DFT results

When monoclinic KH2At [P21/m] is calculated with r2SCAN+rVV10, the mean electron effective mass is 0.46 electron masses.
We ran r2SCAN+rVV10 on Sr3PtP2 [Pnma] and found that its mean electron effective mass is 0.89 electron masses.
When monoclinic Ga2TeS2 [Cc] is calculated with r2SCAN+rVV10, the mean electron effective mass is 0.43 electron masses.
We ran r2SCAN on cubic barium samarium osmium oxide Ba2SmOsO6 [Fm-3m] and found that its mean electron effective mass is 0.73 electron masses.
We ran r2SCAN on BaMgIrO6 [P312] and found that its mean electron effective mass is 6.10 electron masses.
When BaAlIrO6 [P312] is calculated with r2SCAN, the mean electron effective mass is 3.90 electron masses.
We ran r2SCAN on Zn2Ge3O8 [C2/m] and found that its mean electron effective mass is 0.30 electron masses.
We ran r2SCAN+rVV10 on β-ZrNBr and found that its mean electron effective mass is 0.81 electron masses.
We ran r2SCAN+rVV10 on cubic francium tin chloride Fr2SnCl6 [Fm-3m] and found that its mean electron effective mass is 0.61 electron masses.
We ran r2SCAN+U on Ni3TeO6 [R-3] and found that its mean electron effective mass is 0.38 electron masses.
We ran r2SCAN on trigonal PbBAsO5 [P31] and found that its mean electron effective mass is 0.83 electron masses.
We ran r2SCAN on tetragonal ZrTlCs2OF5 [I4mm] and found that its mean electron effective mass is 1.30 electron masses.
We ran r2SCAN+rVV10 on K2IBr [Pmmn] and found that its mean electron effective mass is 0.37 electron masses.
When KNpTaO6 [Imma] is calculated with r2SCAN, the mean electron effective mass is 3.70 electron masses.
We ran r2SCAN+rVV10 on rhombohedral thallium samarium dysprosium sulfide Tl4SmDy3S8 [R-3m] and found that its mean electron effective mass is 1.00 electron masses.
We ran r2SCAN on monoclinic Ag3RbSeS [C2/m] and found that its mean electron effective mass is 0.21 electron masses.
When orthorhombic magnesium tantalum nitride Mg2TaN3 [Cmc21] is calculated with r2SCAN, the mean electron effective mass is 0.98 electron masses.
When monoclinic radium molybdenum nitride RaMoN3 [C2/m] is calculated with r2SCAN, the mean electron effective mass is 3.10 electron masses.
When Sr2CuO2F2 [I4/mmm] is calculated with r2SCAN, the mean electron effective mass is 0.80 electron masses.
When Fr2NaBiI6 [Fm-3m] is calculated with r2SCAN+rVV10, the mean electron effective mass is 0.35 electron masses.
When Na2PuS3 [C2/m] is calculated with r2SCAN, the mean electron effective mass is 11.00 electron masses.
We ran r2SCAN on orthorhombic Cu3PbTeO7 [Pnma] and found that its mean electron effective mass is 2.10 electron masses.
When monoclinic actinium chromium ruthenium oxide AcCrRuO6 [C2] is calculated with r2SCAN+U, the mean electron effective mass is 5.40 electron masses.
When rhombohedral Ag2LiSbCl6 [R3] is calculated with r2SCAN, the mean electron effective mass is 1.40 electron masses.
When hexagonal sodium sulfide Na2S [P63/mmc] is calculated with r2SCAN, the mean electron effective mass is 0.28 electron masses.
When monoclinic Lu2BaSi3O10 [P21/m] is calculated with r2SCAN, the mean electron effective mass is 0.46 electron masses.
When monoclinic lithium barium chromium fluoride LiBaCrF6 [P21/c] is calculated with r2SCAN+U, the mean electron effective mass is 30.00 electron masses.
When SrZrO3 [P4mm] is calculated with r2SCAN, the mean electron effective mass is 0.63 electron masses.
When monoclinic magnesium manganese gallium selenide MgMnGa4Se8 [C2] is calculated with r2SCAN+rVV10, the mean electron effective mass is 0.30 electron masses.
When RbPuSiS4 [P-1] is calculated with r2SCAN+rVV10, the mean electron effective mass is 9.60 electron masses.
We ran r2SCAN+rVV10 on monoclinic C6H8Cl2N2O2Zn [Pc] and found that its mean electron effective mass is 11.00 electron masses.
We ran r2SCAN+U on NiPtTeO6 [P42nm] and found that its mean electron effective mass is 0.61 electron masses.